Ni substituting for Sc at the Σ5 (310)[001] symmetric tilt grain boundary in L12 Al3Sc (0.95 at/nm² of solute) was studied in r²SCAN (remark: not checked against measurements), where its segregation energy at the most favorable site relative to the corresponding bulk Al3Sc site, negative if segregating equals -1.22 eV.

The recoil ejection of AlF2 from the surface of rearranged form of amorphous Al2O3 with F, then modified (O replaced by 2 F: 0.9 per nm²) (recoil: 15.64 eV to whole AlF2, direction: outward normal, Al-O bonds to surface: 2, depth of group's Al below highest atom: 1.32 Å, cell: 1.11 nm², temperature: 0 K, one trajectory) was studied in r2SCAN molecular dynamics (remark: a learned potential made the glass), where its pull-back force on AlF2 at 7.93 fs equals 3.20 eV/Å, its pull-back force on AlF2 at 16 fs equals 3.68 eV/Å, its pull-back force on AlF2 at 24.36 fs equals 3.39 eV/Å, its pull-back force on AlF2 at 33.17 fs equals 3.40 eV/Å, its pull-back force on AlF2 at 42.67 fs equals 3.51 eV/Å and its pull-back force on AlF2 at 55.31 fs equals 3.98 eV/Å.

Within HSE06 on r2SCAN geometries, an O atom (bonded to 2 In and 1 Zn; 3.97 Å from the defect) at an O vacancy holding one H (charge +1; as H on metal; the missing O was bonded to 1 In, 1 Ga and 1 Zn; nearest metals Zn at 1.9 Å, In at 2.2 Å, In at 3.0 Å, Zn at 3.1 Å and Zn at 3.1 Å) in amorphous 2:1:3 indium-gallium-zinc oxide (remark: such values missed their lab check; a learned potential made the glass; includes a lasting rearrangement of the glass) is found to have a ¹⁷O quadrupole coupling C_Q (eQV_zz/h) of 4.97 MHz.

an adsorbed Co monomer on C-modified Rh(111) (¼ ML C) was studied in GGA-PBEsol (remark: the same calculation in r2SCAN+rVV10 missed its lab check on metal adatoms; the added element's arrangement is assumed), where its ΔE_ads from the free atom (negative = exothermic) equals -6.889 eV.

The reaction O-H* + O-Zr(NMe2)3* → (O)2Zr(NMe2)2* + HNMe2 (later ligand exchange; following O-H* + Zr(NMe2)4 → O-Zr(NMe2)3* + HNMe2; the grafted Zr is bonded to one O and one OH of the surface) on α-cristobalite SiO2(101) with 4.9 single silanols per nm² (1.63 nm² cell) was studied in r2SCAN+rVV10 (remark: not checked against measurements; the starting surface has a lower form), where its energy of the separated products relative to the initial state equals -0.18 eV, its reaction energy to the infinitely separated products, at the most favorable site found equals -0.28 eV, its ΔE to the adsorbed products (before desorption) equals -1.14 eV and its volatile by-product desorption energy equals 0.96 eV.

Within r2SCAN on r2SCAN+rVV10 geometries, a surface O atom (bonded to Hf, and to W of the adsorbate; 1.2 Å above the adsorbate-free surface's top heavy atom) beside reacted WCl6 (split into Cl5W (on Hf and O) and Cl (on Hf)) on clean (-111) face of HfO2 in the monoclinic phase (areal coverage of 0.76 per square nanometer) (remark: other products may be lower) is found to have a ground-state partial charge on O from Bader analysis of -0.93 e.

Within r²SCAN, Cd substituting for Zr in monoclinic ZrO2 in P21/c, no. 14 (total magnetic moment 0 μB for q = 0 and 1 μB for q = -1) (remark: one charge is never the lowest (negative U); one vibration describes it poorly; from an extrapolated curve; such values missed their lab check) is found to have a Huang–Rhys factor S for relaxation in charge state 0 from the geometry of charge state -1 of 43 and a Huang–Rhys factor S for relaxation in charge state -1 from the geometry of charge state 0 of 150.

Na diffusion by exchange with a vacancy in Mo2C in Pbcn, no. 60 (Mo-site substitution plus Mo vacancy, a < c < b cell convention) was studied in r²SCAN (remark: this method missed its lab check), where its Ea for diffusion at constant cv equals 2.64 eV.